Calculated properties

## Al6CoRh2Ru3 in Cmmm, neutral V_Ru (site 2 of 2), supercell size: 36 atoms, reference: pure elements
r2SCAN+rVV10 results
remark: doubtful: it includes the strain energy of another functional's geometry
defect formation enthalpy ΔHf: 2.16 eV

## Mo2NbV5 in I4/mmm, neutral Nb_V (next to 8 V), supercell of 32 atoms
DFT-PBEsol results
N(E) within ~0.4 eV of EF: 1.264 states/eV per atom

## F5Hg2Rb in Immm, neutral V_Hg, supercell size: 32 atoms, reference: pure elements
PET-OMat-S (machine-learned potential) results
defect formation enthalpy ΔHf: 4.05 eV

## Pb4S2SeTe in P-1, neutral V_Pb (next to 3 S and 3 Se), supercell of 32 atoms
DFT-HSE06 results
calculated maximum bandgap in the neighbourhood of the Fermi energy: 1.126 eV
calculated energy of the lowest unoccupied state relative to the highest occupied state: 0.000 eV

## BaIr in R-3m
DFT-PBEsol results
remark: doubtful
total magnetic moment per atom: 0.18 μB/atom

## MgO3Zn2 in P-3m1, Mn_Zn (site 2 of 2), substitution level 1/16
DFT-PBEsol results
net spin magnetic moment per cell: 4.938 Bohr magnetons
maximum site-projected spin moment: 4.184 Bohr magnetons

## Ga3AlN2P2 in R3m, (11-20) surface, 8.8 Å film
DFT-PBEsol results
calculated band-gap energy: 0.47 eV

## AgCu4Ti3 in Pmm2, In_Ag, substitution level 1/4
DFT-PBEsol results
N(E) within ~0.4 eV of EF: 0.812 states/eV per atom

## Ga2InP2Sb in Cm, (0 1 0)-oriented surface, film thickness 6.2 Å
DFT-HSE06 results
calculated direct gap Eg,dir: 1.270 eV

## B3Ir in P63/mmc
mBEEF results
N(E) within ~0.4 eV of EF: 0.396 states/eV per atom

## Hg4Se2Te3Zn in Imm2, (1 0 0)-oriented surface, film thickness 8.9 Å
DFT-PBEsol results
calculated direct gap Eg,dir: 0.541 eV

## Ti2V3Fe in R-3m
DFT-HSE06 results
N(E) within ~0.4 eV of EF: 0.570 states/eV per atom